At the HSE06 level, orthorhombic ordered K0.6Na0.4I [Immm] shows an a-axis lattice constant of 4.806 angstrom, a lattice parameter b of 6.969 angstrom, a length of lattice vector c of 24.49 angstrom, a density of 3.230 g/cm^3, a mean nearest-neighbor separation of 3.348 angstrom and a minimum nearest-neighbour distance of 3.224 angstrom.
According to r²SCAN, tetragonal YNi2SiP [I4mm] has an a-axis lattice constant of 3.885 angstrom, a length of lattice vector c of 9.457 angstrom, a density of 6.174 g/cm^3, a mean nearest-neighbor separation of 2.417 angstrom and a minimum nearest-neighbour distance of 2.275 angstrom.
Measurements on Na2Se (Fm-3m) find a = 6.81 Å (fluorite, X-ray diffraction). At the r²SCAN level, antifluorite Na2Se [Fm-3m] shows an a-axis lattice constant of 6.767 angstrom.
At the r²SCAN level, Pt at the Ag position (Pt_Ag) in monoclinic silver carbonate (1 of 12 replaced) shows an a-axis lattice constant of 3.163 angstrom, a lattice parameter b of 9.677 angstrom, a length of lattice vector c of 4.968 angstrom and a ΔV_atom/V_atom of 0.788 %.
At the r²SCAN level, Sc at the Ti position (Sc_Ti) in tetragonal Ti2NbAl9 [I4/mmm] (1 of 8 replaced) shows an a-axis lattice constant of 3.835 angstrom, a length of lattice vector c of 25.84 angstrom, an average of the 12 shortest interatomic distances from the doping site of 2.860 angstrom and a ΔV_atom/V_atom of 0.916 %.
At the PBEsol level, Ni substituting for Co in AgCoF4 [P2/m] (1 in 4) shows an a-axis lattice constant of 5.076 angstrom, a lattice parameter b of 3.090 angstrom, a length of lattice vector c of 5.101 angstrom, an average of the 6 shortest interatomic distances from the doping site of 1.919 angstrom and a ΔV_atom/V_atom of -1.321 %.
According to r²SCAN, As at the P position (As_P) (next to 4 Cu and 3 Zr) in triclinic Zr2Cu2P3 [P-1] (1 of 12 replaced) has an a-axis lattice constant of 3.682 angstrom, a lattice parameter b of 7.010 angstrom, a length of lattice vector c of 9.283 angstrom, an average of the 7 shortest interatomic distances from the doping site of 2.536 angstrom and a ΔV_atom/V_atom of 0.979 %.
According to r²SCAN, Mo at the Ta position (Mo_Ta) in trigonal TiSi3TaC5 [P3m1] (1 of 4 replaced) has an a-axis lattice constant of 3.175 angstrom, a length of lattice vector c of 13.28 angstrom, an average of the 4 shortest interatomic distances from the doping site of 2.002 angstrom and a ΔV_atom/V_atom of -0.661 %.